Simulation summary

2H-WSe2 (P63/mmc), O on Se's site next to Ta on W's site, 2H polytype, at the measured lattice, charge -1, atom: O with 2 W at 2.07 Å and 1 Ta at 2.08 Å, part of the defect by r2SCAN ΔSCF (remark: such values missed their lab check) → core-level O 1s binding-energy shift (relative to O on Se's site at charge 0) -0.56 eV, initial-state part of the O 1s shift (relative to O on Se's site at charge 0) -0.64 eV, final-state (screening) part of the O 1s shift (relative to O on Se's site at charge 0) 0.08 eV
hydroxylated hexagonal La₂O₃(0001) (10.0 OH/nm²), surface O atom (bonded to H and 2 La, and to C of the adsorbate; donating an H bond to O; 0.1 Å above the adsorbate-free surface's top heavy atom) beside intact adsorbed HCOOH, 0.83 nm⁻² coverage by PBEsol ΔSCF on r2SCAN+rVV10 geometries (remark: its lab check passed, but had no case like this; one of several forms of this termination; the surface is metastable, as it has a lower form; the substrate's O line converged slowly; at best metastable, as a reacted form is lower; a bond of the surface opens; a little less sure, as it converged slowly) → core-level O 1s binding-energy shift (relative to the substrate's own line) 3.77 eV
SiO2 on Si0.75Ge0.25(110) strained to Si, O atom (bonded to 2 Si at 1.62 to 1.65 Å with an angle of 146°; 3.3 Å from the defect's centre; 0.7 Å into the amorphous SiO2 from the interface) at a Si dangling bond (backed by two Si and one Ge) with added F (charge 0; 0.3 Å into the Si0.75Ge0.25 from the interface) in a stack by r2SCAN ΔSCF on HSE06 geometries (remark: atoms' shifts narrowly missed their lab check; one small model of the interface) → core-level O 1s binding-energy shift (relative to the same atom without the defect) -0.07 eV
amorphous In-Ga-Zn oxide (In:Ga:Zn = 2:1:3), O atom (neighbours Zn at 1.92 Å (which has 4 O), Zn at 2.02 Å (4 O), In at 2.16 Å (5 O), Zn at 2.16 Å (4 O); 2.25 Å from the defect) at an O vacancy (charge 0; the missing O was bonded to 3 In and 1 Zn; nearest metals In at 1.9 Å, Zn at 2.3 Å, In at 2.4 Å, In at 2.5 Å and Zn at 2.8 Å) by LAK ΔSCF on r2SCAN geometries (remark: not checked against measurements; a learned potential made the glass; it may ionize in a larger cell) → core-level O 1s binding-energy shift (relative to its element's mean in the defect-free film) -0.44 eV
rock salt MgO, substitutional sodium on the magnesium site next to a vacancy on the oxygen sublattice, charge +1, atom: O with 5 Mg at 2.01 to 2.09 Å and 1 Na at 2.17 Å, 2.2 Å from the defect by HSE06 ΔSCF on r2SCAN geometries (remark: such values missed their lab check) → core-level O 1s binding-energy shift (relative to the perfect crystal) -0.14 eV
pristine Al(111), O atom (bonded to C; one of 2 alike) of intact adsorbed CoCp(CO)2, 0.91 nm⁻² coverage by r2SCAN ΔSCF on r2SCAN+rVV10 geometries (remark: not checked against measurements; partly dissociated, with a bond stretched by over 18%) → core-level O 1s binding-energy shift (relative to O bonded to C in gaseous CoCp(CO)2, after adding the adsorbate-free surface's work function) -2.45 eV, initial-state part of the O 1s shift (relative to O bonded to C in gaseous CoCp(CO)2, after adding the adsorbate-free surface's work function) -0.09 eV, final-state (screening) part of the O 1s shift (relative to O bonded to C in gaseous CoCp(CO)2, after adding the adsorbate-free surface's work function) -2.36 eV
pristine Ir(111), O atom (bonded to C; O-C 1.14 Å; one of 2 alike) of intact adsorbed dicobalt hexacarbonyl tert-butylacetylene, 0.63 nm⁻² coverage by RPBE ΔSCF on r2SCAN+rVV10 geometries (remark: not checked against measurements; partly dissociated, with a bond stretched by over 18%; at best metastable, as a reacted form is lower; a charge-transfer final state, so the main line may lie higher) → core-level O 1s binding-energy shift (relative to O bonded to C in gaseous CCTBA, after adding the adsorbate-free surface's work function) -1.70 eV
Al2O3 on Al0.25Ga0.75N(0001), O atom (bonded to 3 Al at 1.78 to 2.05 Å; 2.3 Å from the defect's centre; 3.4 Å into the amorphous Al2O3 from the interface at the Ga face (0001) of Al0.25Ga0.75N) at an O vacancy (charge 0; 2.7 Å into the amorphous Al2O3 from the interface at the Ga face (0001) of Al0.25Ga0.75N) in a stack by r2SCAN ΔSCF on HSE06 geometries (remark: atoms' shifts narrowly missed their lab check; one small model of the interface; the glass has partly ordered; atoms move off their sites) → core-level O 1s binding-energy shift (relative to the same atom without the defect) 0.10 eV
Hf0.5Zr0.5O2/SiO2 on Si(001), O atom (bonded to 1 Si at 1.61 Å and 1 Zr at 1.97 Å with an angle of 125°; 5.1 Å from the defect's centre; 2.2 Å into the amorphous SiO2 from the SiO2/Hf0.5Zr0.5O2 interface nearest the channel's lower face) at interstitial H (charge -1; 1.8 Å into the amorphous SiO2 from the SiO2/Hf0.5Zr0.5O2 interface nearest the channel's lower face) in a stack by r2SCAN ΔSCF on HSE06 geometries (remark: atoms' shifts narrowly missed their lab check; one small model of the interface) → core-level O 1s binding-energy shift (relative to the same atom without the defect) -0.34 eV
diamond(100)-(2×1), with one H on each dimer atom, O atom (in OH; bonded to H, and to C of the surface) of reacted atomic O (turned into OH (with H from the slab, on C)), 0.99 nm⁻² coverage by PBEsol ΔSCF on r2SCAN+rVV10 geometries (remark: not checked against measurements; other products may be lower) → core-level O 1s binding-energy shift (relative to O bonded to 2 H in gaseous H2O) -3.15 eV
monoclinic Ga₂O₃, substitutional aluminum on the gallium site next to lithium at an interstitial site, charge +1, on the Ga site with 6 O at 1.94 to 2.07 Å, atom: O with 1 Li at 1.76 Å, 2 Ga at 1.90 to 2.00 Å and 1 Al at 1.92 Å, 1.8 Å from the defect by r2SCAN ΔSCF (remark: such values missed their lab check) → core-level O 1s binding-energy shift (relative to the same site in the perfect crystal) 0.68 eV, core-level O 1s binding-energy shift (relative to the mean over O's sites in the perfect crystal) 0.46 eV, initial-state part of the O 1s shift (relative to the same site in the perfect crystal) 0.45 eV, final-state (screening) part of the O 1s shift (relative to the same site in the perfect crystal) 0.23 eV
all-amorphous HfO₂-on-In₃GaZn₂O₈ stack, O atom (bonded to 2 Hf at 2.08 to 2.10 Å and 1 In at 2.13 Å; 1.9 Å from the defect's centre; 0.9 Å into the amorphous HfO2 from the interface) at an O vacancy (charge +2; 0.7 Å into the amorphous In3GaZn2O8 from the interface) in a stack by HSE06 ΔSCF (remark: atoms' shifts narrowly missed their lab check; one small model of the interface) → core-level O 1s binding-energy shift (relative to the same atom without the defect) 0.76 eV
4H-SiC, substitutional scandium on the silicon site next to oxygen at an interstitial site, 4H polytype, charge -1, on the Si site with 4 C at 1.88 to 1.89 Å and the C site with 4 Si at 1.89 Å, atom: O with 1 C at 1.41 Å, 1 Si at 1.61 Å and 1 Sc at 2.00 Å, part of the defect by HSE06 ΔSCF on r2SCAN geometries (remark: such values missed their lab check) → core-level O 1s binding-energy shift (relative to O on C's site at charge +2) -2.49 eV
In-Zn-O in the amorphous phase (In:Zn at. ratio 5:1), O atom (neighbours In at 2.07 Å (which has 5 O), In at 2.13 Å (5 O), In at 2.13 Å (5 O), In at 2.22 Å (5 O)), sample 7, generated by quenching, no defect introduced by HSE06 ΔSCF on r2SCAN geometries (remark: not checked against measurements; a learned potential made the glass) → core-level O 1s binding-energy shift (relative to its element's mean in the defect-free film) 0.38 eV
amorphous indium gallium zinc oxide with an atomic ratio of In:Ga:Zn = 1:2:1, O atom (of a hydroxyl; neighbours In at 2.26 Å (which has 6 O), Zn at 2.34 Å (5 O), Zn at 2.42 Å (5 O), In at 2.64 Å (6 O); H at 0.968 Å; 0.97 Å from the defect) at interstitial H (charge -1; as a hydroxyl; nearest metals In at 2.5 Å, Zn at 2.6 Å, In at 2.7 Å, In at 2.7 Å and Zn at 2.8 Å) by HSE06 ΔSCF on r2SCAN geometries (remark: a learned potential made the glass; it may ionize in a larger cell; metals trap two of the electrons, and in HSE06 such forms are almost never as stable as charge +1; includes a lasting rearrangement of the glass; without the cell's charged background, about 0.2 eV higher per unit of positive charge) → core-level O 1s binding-energy shift (relative to its element's mean in the defect-free film) -0.01 eV
β-Si₃N₄(0001) surface with 6.0 NH₂ and 6.0 NH groups per nm², O atom (in a molecule with no bond to the surface; bonded to C; accepting an H bond from N, accepting an H bond from O) of intact adsorbed 2,2,6,6-tetramethyl-3,5-heptanedione (enol), 0.67 nm⁻² coverage by HSE06 ΔSCF on r2SCAN+rVV10 geometries (remark: not checked against measurements; less sure, as electrons probably drifted into a level that the hole pulls down) → core-level O 1s binding-energy shift (relative to O bonded to C in gaseous Hthd) -0.64 eV
Ga-Zn-O in the amorphous phase (Ga:Zn at. ratio 1:1), O atom (neighbours Ga at 1.89 Å (which has 5 O), Ga at 1.91 Å (5 O), Zn at 2.09 Å (4 O), Zn at 2.32 Å (5 O); 3.71 Å from the defect) at an O vacancy (charge +2; the missing O was bonded to 1 Ga and 3 Zn; nearest metals Ga at 2.1 Å, Zn at 2.7 Å, Zn at 2.8 Å, Zn at 2.9 Å and Ga at 3.2 Å) by r2SCAN ΔSCF (remark: not checked against measurements; a learned potential made the glass; includes a lasting rearrangement of the glass; without the cell's charged background, about 0.2 eV higher per unit of positive charge) → core-level O 1s binding-energy shift (relative to its element's mean in the defect-free film) -0.02 eV
SiO₂ on unstrained Si₀.₂₅Ge₀.₇₅(001), O atom (bonded to 2 Si at 1.62 to 1.68 Å with an angle of 161°; 3.4 Å from the defect's centre; 1.8 Å into the amorphous SiO2 from the interface) at a Ge dangling bond (backed by two Ge and one Si) (charge -1; 0.1 Å into the Si0.25Ge0.75 from the interface) in a stack by HSE06 ΔSCF (remark: atoms' shifts narrowly missed their lab check; one small model of the interface; the alloy is an ordered stand-in) → core-level O 1s binding-energy shift (relative to the mean line inside the amorphous SiO2 without the defect) -1.22 eV
HfO₂ film on the Si(001) substrate, O atom (bonded to 4 Hf at 2.05 to 2.30 Å; 2.5 Å from the defect's centre; 3.4 Å into the amorphous HfO2 from the interface) at an O vacancy (charge +2; 2.7 Å into the amorphous HfO2 from the interface) in a stack by PBEsol ΔSCF on HSE06 geometries (remark: atoms' shifts narrowly missed their lab check; one small model of the interface; includes a wider rearrangement of the stack; atoms move off their sites) → core-level O 1s binding-energy shift (relative to the mean line inside the amorphous HfO2 without the defect) 0.39 eV, initial-state part of the O 1s shift (relative to the mean line inside the amorphous HfO2 without the defect) 0.45 eV, final-state (screening) part of the O 1s shift (relative to the mean line inside the amorphous HfO2 without the defect) -0.06 eV
amorphous indium gallium zinc oxide with an atomic ratio of In:Ga:Zn = 3:1:1, O atom (of those within 4 Å) whose 1s level changes most at an O vacancy (charge +2) by LAK ΔSCF on r2SCAN geometries (remark: not checked against measurements; a learned potential made the glass; without the cell's charged background, about 0.2 eV higher per unit of positive charge; some sites aren't minima in HSE06; some sites include a lasting rearrangement of the glass) → core-level O 1s binding-energy shift (relative to its element's mean in the defect-free film, mean over the 4 sites where it's bonded to 4 In) 0.48 eV, core-level O 1s binding-energy shift (relative to its element's mean in the defect-free film, mean over the 5 sites where it's bonded to 1 In, 1 Ga and 1 Zn) 0.19 eV
amorphous HfO₂ sandwiched between Ti₃AlC(001) electrodes, O atom (bonded to 4 Hf at 2.09 to 2.49 Å; 3.9 Å from the defect's centre; 4.2 Å into the amorphous HfO2 from the electrode's outer plane) at interstitial O (1.2 Å outside the electrode's outer plane) in a stack by PBEsol ΔSCF on r2SCAN geometries (remark: atoms' shifts narrowly missed their lab check; one small model of the interface; includes a wider rearrangement of the stack; the stack's own moments are left out) → core-level O 1s binding-energy shift (relative to the same atom without the defect) 0.45 eV, initial-state part of the O 1s shift (relative to the same atom without the defect) 0.46 eV, final-state (screening) part of the O 1s shift (relative to the same atom without the defect) -0.01 eV
SiO2 on Si(001), O atom (bonded to 2 Si at 1.60 to 1.62 Å with an angle of 163°; 2.7 Å from the defect's centre; 3.8 Å into the amorphous SiO2 from the interface) at a Si dangling bond (backed by three O) with added CH3 (charge 0; 2.8 Å into the amorphous SiO2 from the interface) in a stack by HSE06 ΔSCF (remark: atoms' shifts narrowly missed their lab check; one small model of the interface) → core-level O 1s binding-energy shift (relative to the same atom without the defect) -0.20 eV
pristine Pt(111), O atom (bonded to H and C, and to Pt of the surface) of intact adsorbed iPrOH, 0.94 nm⁻² coverage by RPBE ΔSCF on r2SCAN+rVV10 geometries (remark: not checked against measurements) → core-level O 1s binding-energy shift (relative to O bonded to H and C in gaseous iPrOH, after adding the adsorbate-free surface's work function) -0.77 eV
amorphous ZrO2 on amorphous SiO2, O atom (bonded to 2 Si at 1.70 to 1.73 Å and 1 Zr at 2.31 Å; 3.8 Å from the defect's centre; 0.2 Å into the amorphous ZrO2 from the interface) at an O vacancy (charge +2; 3.1 Å into the amorphous SiO2 from the interface) in a stack by HSE06 ΔSCF (remark: atoms' shifts narrowly missed their lab check; one small model of the interface) → core-level O 1s binding-energy shift (relative to the same atom without the defect) 1.83 eV
pristine Mo(110), O atom (bonded to C and Ti, and to 2 Mo of the surface) of intact adsorbed Ti(OiPr)4, 0.65 nm⁻² coverage by r2SCAN ΔSCF on r2SCAN+rVV10 geometries (remark: not checked against measurements) → core-level O 1s binding-energy shift (relative to O bonded to C and Ti in gaseous Ti(OiPr)4, after adding the adsorbate-free surface's work function) 0.34 eV, initial-state part of the O 1s shift (relative to O bonded to C and Ti in gaseous Ti(OiPr)4, after adding the adsorbate-free surface's work function) 2.68 eV, final-state (screening) part of the O 1s shift (relative to O bonded to C and Ti in gaseous Ti(OiPr)4, after adding the adsorbate-free surface's work function) -2.34 eV
h-BN, substitutional beryllium on the boron site next to substitutional oxygen on the nitrogen site, at the measured lattice, charge 0, atom: O with 2 B at 1.44 Å and 1 Be at 1.58 Å, part of the defect by PBEsol ΔSCF on r2SCAN geometries (remark: such values missed their lab check) → core-level O 1s binding-energy shift (relative to O on N's site at charge +1) -1.98 eV
Ga-Zn-O in the amorphous phase (Ga:Zn at. ratio 2:1), O atom (neighbours Ga at 1.93 Å (which has 4 O), Ga at 1.94 Å (4 O), Zn at 2.03 Å (4 O), Ga at 2.09 Å (5 O); 3.52 Å from the defect) at an O vacancy holding one H (charge +1; as H on metal; the missing O was bonded to 3 Ga; nearest metals Ga at 1.6 Å, Ga at 2.7 Å, Ga at 3.2 Å, Ga at 3.4 Å and Zn at 3.4 Å) by HSE06 ΔSCF on r2SCAN geometries (remark: not checked against measurements; a learned potential made the glass; without the cell's charged background, about 0.2 eV higher per unit of positive charge) → core-level O 1s binding-energy shift (relative to its element's mean in the defect-free film) 0.10 eV
amorphous indium gallium zinc oxide with an atomic ratio of In:Ga:Zn = 5:1:3, O atom (of those within 4 Å) whose 1s level changes most at an O vacancy holding two H (charge 0) by r2SCAN ΔSCF (remark: not checked against measurements; a learned potential made the glass; some sites include a lasting rearrangement of the glass) → core-level O 1s binding-energy shift (relative to its element's mean in the defect-free film, mean over 6 sites) -0.16 eV, core-level O 1s binding-energy shift (relative to its element's mean in the defect-free film, lowest of 6 sites) -0.93 eV, core-level O 1s binding-energy shift (relative to its element's mean in the defect-free film, highest of 6 sites) 0.38 eV, scatter (1σ) of the core-level O 1s binding-energy shift (over 6 sites) 0.55 eV
amorphous SiO₂ layer on beta-Ga₂O₃(2̄01), O atom (bonded to 2 Si at 1.62 Å with an angle of 165°; 5.5 Å from the defect's centre; 4.3 Å into the amorphous SiO2 from the interface) at an O vacancy (charge 0; 1.3 Å into the amorphous SiO2 from the interface) in a stack by HSE06 ΔSCF (remark: atoms' shifts narrowly missed their lab check; one small model of the interface; includes this model's interface dipole) → core-level O 1s binding-energy shift (relative to the mean line inside the β-Ga2O3 without the defect) 1.34 eV
all-amorphous Al₂O₃-on-SiO₂ stack, O atom (bonded to 3 Al at 1.74 to 1.85 Å; 4.5 Å from the defect's centre; 5.3 Å into the amorphous Al2O3 from the interface) at an O vacancy (charge 0; 3.7 Å into the amorphous Al2O3 from the interface) in a stack by PBEsol ΔSCF on HSE06 geometries (remark: atoms' shifts narrowly missed their lab check; one small model of the interface) → core-level O 1s binding-energy shift (relative to the mean line inside the amorphous Al2O3 without the defect) -0.17 eV, initial-state part of the O 1s shift (relative to the mean line inside the amorphous Al2O3 without the defect) -0.22 eV, final-state (screening) part of the O 1s shift (relative to the mean line inside the amorphous Al2O3 without the defect) 0.05 eV
In-Zn-O in the amorphous phase (In:Zn at. ratio 1:5), O atom (of a hydroxyl; neighbours Zn at 1.96 Å (which has 4 O), Zn at 2.00 Å (4 O), Zn at 2.21 Å (5 O); H at 0.976 Å; 0.98 Å from the defect) at interstitial H (charge -1; as a hydroxyl; nearest metals Zn at 2.3 Å, Zn at 2.5 Å, Zn at 2.5 Å, Zn at 2.5 Å and In at 2.8 Å) by r2SCAN ΔSCF (remark: a learned potential made the glass; it may ionize in a larger cell; metals trap two of the electrons, and in HSE06 such forms are almost never as stable as charge +1; includes a lasting rearrangement of the glass; without the cell's charged background, about 0.2 eV higher per unit of positive charge) → core-level O 1s binding-energy shift (relative to its element's mean in the defect-free film) 1.40 eV
HfO₂/SiO₂/Si(110), O atom (bonded to 2 Si at 1.63 to 1.64 Å with an angle of 136°; 5.8 Å from the defect's centre; 1.5 Å into the amorphous SiO2 from the SiO2/HfO2 interface nearest the channel's lower face) at interstitial H (charge +1; 0.2 Å into the amorphous SiO2 from the SiO2/HfO2 interface nearest the channel's lower face) in a stack by PBEsol ΔSCF on HSE06 geometries (remark: atoms' shifts narrowly missed their lab check; one small model of the interface) → core-level O 1s binding-energy shift (relative to the mean line inside the amorphous SiO2 on the channel's upper face without the defect) 0.26 eV, initial-state part of the O 1s shift (relative to the mean line inside the amorphous SiO2 on the channel's upper face without the defect) 0.19 eV, final-state (screening) part of the O 1s shift (relative to the mean line inside the amorphous SiO2 on the channel's upper face without the defect) 0.07 eV